Calculated properties

crystal & space group & theory & magnetic moment per atom [Bohr magnetons per atom] \\
\hline
Co$_3$CuNi$_3$ & Cm, #8 & HSE12s & 1.26 \\
Co$_3$O$_5$Sr$_2$ & Immm, #71 & BEEF-vdW & 0.71 \\